Computed values

trigonal Hf(HPO3)2 in P-3m1, No. 164 by r²SCAN+rVV10 -> magnitude of the O quadrupole coupling constant 5.53 MHz, max. NQR freq. (O) 1.66 MHz
tetragonal Tl3Ge2Br2Cl5 in I4/mmm, No. 139 by r²SCAN+rVV10 shifted to the HSE06 gap -> refractive index n (λ → ∞) 2.43, high-frequency relative permittivity 5.89, n at 589 nm 2.65, long-wavelength Δn 0.025, refractive-index anisotropy at 589 nm 0.053, E_onset (direct absorption, α = 1/μm) 1.73 eV
tetragonal intermetallic MgRhAl5 in P4/mmm, No. 123 by r2SCAN -> average net Bader charge per Mg atom 1.60 e, average net Bader charge per Rh atom -4.38 e, average net Bader charge per Al atom 0.56 e
Ba6Pt2Se in R3 by r2SCAN -> V/N 46 Å³/atom
triclinic Ba2(Se2O5)(SeO3) in P-1, No. 2 by r2SCAN -> average Bader volume of Ba 24.9 Å³, average Bader volume of Se 17.6 Å³, average Bader volume of O 17.2 Å³
cubic intermetallic RhPdAgSn in F-43m, No. 216 by r2SCAN -> average Bader volume of Rh 17.2 Å³, average Bader volume of Pd 16.5 Å³, average Bader volume of Ag 15.2 Å³, average Bader volume of Sn 16.1 Å³
rhombohedral intermetallic BaMgZn4Al2 in R-3m, No. 166 by r2SCAN -> ε1 at 633 nm -6.5, imaginary relative permittivity (2nk) at 633 nm 27
rhombohedral PdPt4Se8 (palladium platinum selenide) in R-3m, No. 166 by r2SCAN -> CIELAB lightness L* 74, a* 1, CIELAB yellow-blue coordinate b* -1, C* (CIELAB color) 1
cubic intermetallic Ba6Sr2RhAu in Fm-3m, No. 225 by r2SCAN -> average net Bader charge per Ba atom 0.84 e, average net Bader charge per Sr atom -0.79 e, average net Bader charge per Rh atom -2.00 e, average net Bader charge per Au atom -1.46 e
trigonal NiSbAsO6 in P-31c, No. 163 by r²SCAN+U -> Ni 3d orbital occupancy per atom 8.2, occupied Ni 3d band centre relative to the VBM -2.55 eV, Sb 5s orbital occupancy per atom 0.7, occupied Sb 5s band centre relative to the VBM -8.26 eV, Sb 5p orbital occupancy per atom 1.1, occupied Sb 5p band centre relative to the VBM -4.86 eV
cubic intermetallic V2W in Fd-3m, No. 227 by r2SCAN -> electronic density of states at the Fermi level N(EF) 0.48 per eV per atom
orthorhombic intermetallic CaYGa3 in Cmcm, No. 63 by r2SCAN -> electronic density of states at the Fermi level N(EF) 0.42 per eV per atom